Calculated properties

Q: What does rev-vdW-DF2 give for ZrPtSb2Br2 (Pm, #6)?
A: The mean atomic volume is 27 Å3/atom.

Q: What does PBE+D3 give for Li6MgCl8 (Fm-3m, #225) (-0.75% biaxial strain in the (110) plane)?
A: The calculated energy band gap is 6.4 eV.

Q: What does DFT-PBE give for theta-Al2O3 (+2.25% shear strain between [001] and [010])?
A: The strain energy is 0.989 meV atom⁻¹ and the shearing stress (τ) is 1.450 GPa.

Q: What does DFT-PBE give for Sr2MnCoO6 (Fm-3m, #225) (-1.6% uniaxial strain along [110])?
A: The density is 5.661 g/cm3, the average nearest-neighbor distance is 2.066 Å, the minimum distance from O to its nearest neighbors is 1.909 Å, the largest O–ligand distance in the first coordination shell is 1.947 Å and the average lateral strain is 0.415 %.

Task: estimate the DFT-PBEsol result for PdCu7In4 (P-3m1) (-1% uniaxial strain along [11-20]).
Answer: a-axis length 4.367 Å, lattice parameter c 10.84 Å, density 9.472 g/cm3, average nearest-neighbor distance 2.613 Å, minimum distance from Cu to its nearest neighbors 2.583 Å and largest Cu–ligand distance in the first coordination shell 3.204 Å

Q: What does DFT-PBE give for Zn4ZrBi2As2 (P4/mmm, #123)?
A: The mean density of states in a window of roughly ±0.2 eV centred on EF is 0.395 states/eV per atom.

Task: estimate the vdW-DF-C09 result for AgO4I (I-42m, #121) (-0.5% biaxial strain in the (001) plane) (remark: without LO-TO splitting).
Answer: highest phonon wavenumber at q = 0 (without LO–TO splitting) 662 1/cm

Task: estimate the DFT-HSE06 result for SrPbTi2O6 (P4/mmm) (at 12 GPa).
Answer: calculated Eg (direct) 3.345 eV

Task: estimate the WC result for ZrZn3 (Pm-3m, #221).
Answer: compression modulus 109 GPa

Task: estimate the DFT-r2SCAN result for ZrGeTi2O8 (P3, #143) (at 8 GPa).
Answer: mean atomic volume 18 Å3/atom

Q: What does DFT-PBEsol give for AuCuSn2 (P-3m1) (+3% biaxial strain in the (0001) plane)?
A: The mean atomic volume is 21 Å3/atom.

Task: estimate the HSE03 result for Tl5Sb4Bi (I-4m2, #119).
Answer: calculated energy band gap 0.0 eV

Q: What does DFT (LDA) give for Zn3S2Te (P3m1, #156) (+1% biaxial strain in the (0001) plane)?
A: The strain energy is 1.690 meV atom⁻¹ and the average in-plane stress (tensile positive) is 1.383 GPa.

Task: estimate the revPBE result for Sn2Si6C7Ge (P3m1, #156) (-3% biaxial strain in the (0001) plane).
Answer: mean density of states in a window of roughly ±0.4 eV centred on EF 0.147 states/eV per atom

Q: What does HSE06@PBE give for BaHF (F-43m, #216)?
A: The calculated energy band gap is 4.9 eV.

Q: What does r2SCAN+rVV10 give for Pb2HfSnO6 (P4mm, #99)?
A: The calculated energy band gap is 2.8 eV.

Q: What does DFT-PBE give for SrCaZr2O6 (P4/mmm, #123)?
A: The density is 4.696 g/cm3, the average nearest-neighbor distance is 2.250 Å, the a-axis length is 5.878 Å, the lattice parameter c is 4.156 Å and the average distance from the Zr site to its 6 nearest neighbors is 2.078 Å.

Q: What does PET-MAD-S 1.6 (machine-learned potential) give for ZnSnN2 (P-6m2, #187) (-1% uniaxial strain along [1-100])?
A: The strain energy is 0.635 meV atom⁻¹ and the uniaxial stress (tension positive) is -1.481 GPa.

Task: estimate the PBE+D3(BJ) result for ZrSSe (C2/m, #12) (+0.75% uniaxial strain along [010]).
Answer: lowest zone-center optical phonon frequency (negative if imaginary) 65.71 1/cm

Q: What does DFT-PBE give for HfZrTiSiO8 (I-4m2, #119) (-1% biaxial strain in the (110) plane)?
A: The average electron effective mass is 1.72 m_0.

Q: What does DFT-PBE give for Mg4V2O9 (P-3c1, #165)?
A: The density is 3.713 g/cm3, the average nearest-neighbor distance is 1.894 Å, the a-axis length is 5.080 Å, the lattice parameter c is 13.73 Å and the average distance from the V site to its 6 nearest neighbors is 1.911 Å.

Task: estimate the GFN1-xTB (tight binding) result for GeSi5 (P3m1, #156) (at 2 GPa).
Answer: lowest zone-center optical phonon frequency (negative if imaginary) 50.45 1/cm

Task: estimate the DFT-PBEsol result for a sheet of PdTa2S5 (on the lattice of PdTa2Se5).
Answer: VBM depth below vacuum 5.6 eV

Q: What does DFT-PBE give for SnSi2O6 (C222, #21) (-1.5% biaxial strain in the (100) plane)?
A: The a-axis length is 5.305 Å, the unit-cell parameter b is 9.477 Å, the lattice parameter c is 5.824 Å, the density is 3.072 g/cm3, the average nearest-neighbor distance is 1.659 Å and the minimum distance from O to its nearest neighbors is 1.621 Å.

Task: estimate the DFT-PBEsol result for Hf2Ag (Cmmm, #65).
Answer: mean atomic volume 19 Å3/atom

Q: What does DFT-PBEsol give for GeSi5N8 (R-3m, #166) (-2% biaxial strain in the (0001) plane)?
A: The out-of-plane strain ε⊥ for the (0001) orientation is 0.536 %.

Task: estimate the DFT-HSE06 result for SnSiO4 (R-3m, #166).
Answer: calculated Eg (direct) 3.355 eV

Task: estimate the DFT-PBEsol result for K2Sb2TiS6 (P-3, #147).
Answer: mean atomic volume 25 Å3/atom

Q: What does AM05 give for FeCoB2 (I-4m2, #119)?
A: The mean density of states in a window of roughly ±0.2 eV centred on EF is 0.576 states/eV per atom, the spin polarisation near the Fermi level is -44.36 % and the largest on-site spin moment is 1.463 Bohr magnetons.

Task: estimate the r2SCAN+rVV10 result for W2MoSi6 (C222, #21) (-0.5% biaxial strain in the (001) plane) (remark: doubtful: the gap is so narrow that the bands may be crossed or inverted).
Answer: calculated Eg (direct) 0.701 eV

Task: estimate the DFT-PBE result for AlGa2PAs2 (Imm2, #44).
Answer: E_f -0.4 eV/atom

Task: estimate the PW91 result for ScZrTaV (Pmm2) (+0.75% biaxial strain in the (001) plane).
Answer: mean density of states in a window of roughly ±0.2 eV centred on EF 1.087 states/eV per atom and ⟨vF⟩ 3.129 10⁵ m/s